At the DD-PBE0 on HSE06 geometries level, B on Mg's site next to Ti on Mg's site in MgO [Fm-3m] (charge +2, spin 1/2, about C1 symmetry, nucleus: O with 1 Ti at 2.01 Å and 4 Mg at 2.02 to 2.11 Å, 2.01 Å from the atom with the most spin) shows a Fermi contact hyperfine coupling a_iso of ¹⁷O of 2.07 MHz, an anisotropic ¹⁷O hyperfine coupling constant b (A∥ = a + 2b) of -3.33 MHz, a ¹⁷O CQ of -1.01 MHz and a site spin magnetisation (Voronoi-cell integration) of 0.019 electrons.